Computed values

ωB97M-V/SMD//B3LYP-D4 run on first transition state in the aqueous cleavage of the Si-O bond of Si(OH)3-OGe(OH)3 (a cluster model of SiGe's oxide) by HF2⁻, 3 further explicit waters, etchant at 1 mol/L, associative path; at this point: Si-F forms and H transfer finished: Si-O Wiberg bond order (bond to the leaving group) = 0.71, intrinsic atomic orbital charge on the central Si = 1.91 e, intrinsic atomic orbital charge on the leaving O = -0.98 e, Si-F Wiberg bond order (forming bond) = 0.22
ωB97M-V/SMD//B3LYP-D4 run on fourth transition state in the aqueous cleavage of the Si-O bond of Si(OH)3-OGe(OH)3 (a cluster model of SiGe's oxide) by water, 3 further explicit waters, in pure water, associative path; at this point: Si-O breaks finished: Si-O Wiberg bond order (bond to the leaving group) = 0.18, intrinsic atomic orbital charge on the central Si = 1.92 e, intrinsic atomic orbital charge on the leaving O = -0.83 e
ωB97M-V/SMD//B3LYP-D4 run on first intermediate in the aqueous cleavage of the Si-O bond of Si(OSiH3)F2-OSiH3 (a cluster model of SiO2) by water (helped by H2SO4), 3 further explicit waters, etchant at 1 mol/L, its parts already together, associative path; at this point: adduct finished: Si-O Wiberg bond order (bond to the leaving group) = 0.67, intrinsic atomic orbital charge on the central Si = 1.98 e, intrinsic atomic orbital charge on the leaving O = -1.00 e
ωB97M-V/SMD//B3LYP-D4 run on the second transition state in the aqueous cleavage of the Si-O bond of Si(C2H5)(OH)2-OSiH3 (a cluster model of a low-k film or a silane's monolayer) by HF with H3O⁺, 3 further explicit waters, etchant at 1 mol/L, its parts already together, associative path; at this point: H transfer finished: Si-O Wiberg bond order (bond to the leaving group) = 0.43, intrinsic atomic orbital charge on the central Si = 1.83 e, intrinsic atomic orbital charge on the leaving O = -0.92 e
ωB97M-V/SMD//B3LYP-D4 run on first transition state in the aqueous cleavage of the Si-O bond of SiF3-OGe(OH)3 (a cluster model of SiGe's oxide) by OH⁻, 3 further explicit waters, etchant at 1 mol/L, associative path; at this point: Si-O forms and H transfer finished: Si-O Wiberg bond order (bond to the leaving group) = 0.84, intrinsic atomic orbital charge on the central Si = 2.07 e, intrinsic atomic orbital charge on the leaving O = -1.00 e, Si-O Wiberg bond order (forming bond) = 0.14
ωB97M-V/SMD//B3LYP-D4 run on second transition state in the aqueous cleavage of the Si-O bond of Si(OH)F2-OSiH3 (a cluster model of SiO2) by water (helped by NH4⁺), 3 further explicit waters, etchant at 1 mol/L, associative path; at this point: H transfer finished: Si-O Wiberg bond order (bond to the leaving group) = 0.70, intrinsic atomic orbital charge on the central Si = 1.96 e, intrinsic atomic orbital charge on the leaving O = -1.02 e
ωB97M-V/SMD//B3LYP-D4 run on second intermediate of Si-O bond breaking in the aqueous etching of SiO2 by HF (modeled with the Si(OSiH3)F2-OSiH3 cluster), 3 further explicit waters, etchant at 1 mol/L, associative path; at this point: adduct finished: Si-O Wiberg bond order (bond to the leaving group) = 0.44, intrinsic atomic orbital charge on the central Si = 2.03 e, intrinsic atomic orbital charge on the leaving O = -0.86 e
ωB97M-V/SMD//B3LYP-D4 run on the second intermediate in the aqueous cleavage of the Si-O bond of Si(OH)3-OSiH3 (a cluster model of SiO2) by two HF, 3 further explicit waters, etchant at 1 mol/L, its parts already together, associative path; at this point: adduct finished: Si-O Wiberg bond order (bond to the leaving group) = 0.41, intrinsic atomic orbital charge on the central Si = 1.93 e, intrinsic atomic orbital charge on the leaving O = -0.86 e, Si-F Wiberg bond order (new bond) = 0.52